Calculated properties

When Sr4Zr3O10 (Fmm2, no. 42) is calculated with r2SCAN (remark: without LO-TO splitting), the highest-frequency Γ mode without LO–TO splitting is 756 cm^-1. We ran PBEsol on BaMn2Ge2 (I4/mmm, no. 139) and found that its maximum current spin polarization in any direction (electron–phonon scattering only) is 0.00 %, its magnitude of the average transport spin polarization (electron–phonon scattering only) is 0.00 % and its e-ph-limited resistivity at 300 K, minimised over current direction is 72.20 uOhm cm.